Calculated properties

Within r²SCAN, Nd(IO₃)₃ (P2₁/c, No. 14) is found to have a Bader partial charge averaged over Nd sites of 2.35 e, a Bader partial charge averaged over I sites of 2.72 e and a Bader partial charge averaged over O sites of -1.17 e.
Within r²SCAN, BaV₂TeO₈ (C2/m, No. 12) is found to have a Bader partial charge averaged over Ba sites of 1.71 e, a Bader partial charge averaged over V sites of 2.24 e, a Bader partial charge averaged over Te sites of 2.58 e and a Bader partial charge averaged over O sites of -1.10 e.